Computed values

According to r²SCAN + SOC, D019 MoRh3 in P63/mmc (remark: not checked against measurements) has a G/A (ballistic) across (0001) of 0.847 ×10¹⁵ S/m², a G/A (ballistic) across (101̄0) of 0.740 ×10¹⁵ S/m², a G/A (ballistic) across (112̄0) of 0.745 ×10¹⁵ S/m², a G/A (ballistic) across (101̄1) of 0.870 ×10¹⁵ S/m² and a mean ballistic G/A, averaged over all planes of 0.823 ×10¹⁵ S/m².
According to DFT (PBEsol), LiB in P63/mmc (remark: not checked against measurements; the lattice has imaginary phonons at 295 K in one or more functionals) has a G/A (ballistic) across (0001) of 0.747 ×10¹⁵ S/m², a G/A (ballistic) across (101̄0) of 0.219 ×10¹⁵ S/m², a G/A (ballistic) across (112̄0) of 0.223 ×10¹⁵ S/m², a G/A (ballistic) across (101̄1) of 0.563 ×10¹⁵ S/m² and a mean ballistic G/A, averaged over all planes of 0.428 ×10¹⁵ S/m².